First-principles data

r2SCAN+rVV10 predicts that Ni2SiO4 (Fd-3m) has a cohesive energy of 5.73 eV per atom.
r2SCAN+rVV10 gives 1T-NiTe2 (P-3m1) a cohesive energy of 3.55 eV per atom.
r²SCAN predicts that scheelite-type MoBaO4 has a cohesive energy of 5.93 eV per atom.
Experimentally, MgI2 (P-3m1) has a cohesive energy of 174.3 kcal/mol (298 K). r2SCAN+rVV10 gives CdI2-type MgI2 (P-3m1) a cohesive energy of 2.80 eV per atom.
Experimentally, CoI2 (P-3m1) has a cohesive energy of 2.52 eV per atom (heats of formation). r²SCAN gives α-CoI2 (P-3m1) a cohesive energy of 2.67 eV per atom.